Simulation summary

Within r2SCAN+U, turquoise (CuAl₆(PO₄)₄(OH)₈·4H₂O) is found to have a magnetization M of 0.02 μB per atom. HfCoBC (space group No. 129) was studied in DFT-r2SCAN, where its magnetization M equals 0.03 μB per atom. gaspéite (NiCO₃) was studied in r2SCAN+U, where its magnetization M equals 0.00 μB per atom. Cu₂AlCl₆ (space group No. 2) was studied in r2SCAN+U+rVV10, where its magnetization M equals 0.11 μB per atom. Within DFT-r2SCAN, YMg (space group No. 65) is found to have a magnetization M of 0.00 μB per atom. PbPu(AsO₄)₂ (space group No. 12) was studied in DFT-r2SCAN, where its magnetization M equals 0.33 μB per atom. Within DFT-r2SCAN, La2GdMg3Ir2Pd (space group Amm2) is found to have a magnetization M of 0.82 μB per atom. Within DFT-r2SCAN, Sc₄RhIr (space group No. 15) is found to have a magnetization M of 0.11 μB per atom. Within r2SCAN+U, Sr₂Ti₂O₅ (space group No. 55) is found to have a magnetization M of 0.00 μB per atom. Within r2SCAN+rVV10, UIrS₄ (space group No. 10) is found to have a magnetization M of 0.00 μB per atom. Within r2SCAN+U, NaMgCrCl6 (space group P-31c) is found to have a magnetization M of 0.33 μB per atom. Sc₂CoZn (space group No. 225) was studied in DFT-r2SCAN, where its magnetization M equals 0.14 μB per atom.